SnO2 (P42/mnm) with a substitutional zirconium concentration of 1.1×10²¹ cm⁻³ (4.17% of the tin positions) (neutral dopants on a regular lattice, r2SCAN cell of the dopant-free crystal, SOC off) was studied in DFT (r2SCAN) (remark: not checked against measurements), where its cell volume times rms matrix element of the dopant potential between conduction states separated by 0.65 Å⁻¹ and lying 1.50 eV from the band edge equals 62 eV Å³.